[PET-OMat-S (machine-learned potential)] CsRbZn2Sb2 in P-3m1: mean atomic volume = 36 Å^3/atom
[GW (G₀W₀@r2SCAN)] CaMgSbI, freestanding sheet, two layers, turned 180°, I over I: computed E_g = 2.8 eV
[r²SCAN] Mg4ZnSiAl4 in No. 47, 1 + 1 superlattice (remark: doubtful): electronic density of states near the Fermi level (within about 0.4 eV) = 0.342 states/eV per atom
[MACE-MPA-0 (machine-learned potential)] ScSbIn2O6 in No. 146, 1 + 1 superlattice: Debye temperature derived from elastic moduli = 326.2 K
[GGA-PBEsol] Ti4CO2N in P4/mmm, 2 + 2 superlattice: formation energy = -2.0 eV per atom
[r2SCAN-L] Co4PtNi in No. 191: magnetization M = 1.4 μB/atom
[r2SCAN+rVV10] Sb2S2Te, freestanding sheet: ionization potential (IP) = 6.1 eV
[SevenNet-l3i5 (machine-learned potential)] YPd2SiP in No. 107: single-crystal elastic constant C44 = 39.51 GPa, highest phonon frequency at q = 0 for the cell used in the calculation = 441.5 cm^-1, Poisson's ratio from the Hill-averaged bulk and shear moduli = 0.372, polycrystalline longitudinal elastic wave velocity v_l = 5.133 km s⁻¹, transverse acoustic velocity v_T in polycrystalline form = 2.319 km s⁻¹, Debye temperature derived from elastic moduli = 302.7 K
[vdW-DF2] Cd5Y in Cmmm: electronic density of states near the Fermi level (within about 0.4 eV) = 0.485 states/eV per atom
[GGA-PBEsol] TaPt3 in No. 187: electronic density of states near the Fermi level (within about 0.4 eV) = 0.687 states/eV per atom
[r2SCAN+rVV10] ZnSnO3, freestanding sheet, two layers, parallel, O over a deeper O (remark: doubtful): work function Φ = 5.5 eV
[GGA-PBEsol] V2RuPt in Pmmm, 4 + 4 superlattice: formation energy = -0.3 eV per atom